| Formula | Case | Functional | Remark | Result |
|---|---|---|---|---|
| transition state 2 of the aqueous-phase GaF$_2$(H$_2$O)-NHGa(OH)$_2$(H$_2$O) + H$_3$PO$_4$ reaction (Ga–N scission, cluster model of GaN) | 3 further explicit waters, etchant at 1 mol/L, a path on which the metal first binds the new group; at this point: Ga-N breaks and 2 H transfers | ωB97M-V/SMD//B3LYP-D4 | - | Ga–N(leaving group) Wiberg bond index 0.11; partial charge on the central Ga from IAO population analysis 1.38 e; leaving-nitrogen IAO charge -0.99 e |
| amorphous oxide with a metal composition of In:Ga:Zn = 10:1:1 | O atom (bonded to 2 In and 1 Ga; 3.65 Å from the defect) at interstitial H (charge +1; as a hydroxyl; nearest metals In at 2.7 Å, In at 2.7 Å, In at 2.7 Å, In at 3.2 Å and In at 3.2 Å) | r²SCAN | not checked against measurements; a learned potential made the glass; the structure isn't a minimum in HSE06; without the cell's charged background, about 0.2 eV higher per unit of positive charge; with the core hole its sign may differ | O 1s XPS binding energy shift (initial-state approximation) referenced to the mean of all O sites in the defect-free film -0.56 eV; O 1s BE shift (initial state only, same atom, defective minus pristine) 0.12 eV |